Calculated properties

Calculations on a (100)-oriented tetragonal Co1 Cu1 Ti6 surface (No. 139) (4.2 Å thick film) with HSE06 hybrid DFT yield a work function Φ of 4.01 eV.
With r2SCAN meta-GGA, we obtain for sulfur substituting for oxygen (next to 2 Si) in hexagonal Bi2 O9 Si3 (No. 176) (1 in every 18 substituted) a unit cell dimension a of 6.914 angstrom, a c lattice constant of 9.669 angstrom, an average distance from the impurity site to the 2 nearest atoms of 2.110 angstrom and a volumetric strain based on volume per atom of 5.865 %.
With HSE12s, we obtain for the (100) surface of Ti2Si (I4/mcm) (12.2 Å film) (remark: doubtful: it includes the strain energy of another functional's geometry) a surface energy σ of 3.02 J/m^2.
In the lab, bulk Mo (Im-3m) shows a band gap of 0 eV (a metal, no gap). With r2SCAN meta-GGA, we obtain for a (001)-oriented A15 molybdenum surface (8.1 Å thick film) a calculated E<sub>g</sub> of 0.00 eV.
With r2SCAN meta-GGA, we obtain for a neutral Te vacancy (next to 3 Ag and 3 Sb) in AgSbTe2 (P-3m1) (36-atom cell) a density of states within about 0.4 eV of the Fermi energy of 0.381 states/eV per atom.
Calculations on a (10-10)-oriented hexagonal Cu1 Mg3 Y2 surface (No. 194) (10.2 Å thick film) with r²SCAN+SOC yield a density of states within about 0.2 eV of the Fermi energy of 0.837 states/eV per atom.
With HSEsol, we obtain for hexagonal Ga3 La3 Rh2 (No. 189) a density of states within about 0.4 eV of the Fermi energy of 0.612 states/eV per atom.
Calculations on platinum substituting for nickel in orthorhombic Fe1 Ir1 Nb1 Ni1 (No. 47) (1 in every 8 substituted) with BEEF-vdW (remark: doubtful: it includes the strain energy of another functional's geometry) yield a ΔE<sub>sub</sub> of -0.37 eV.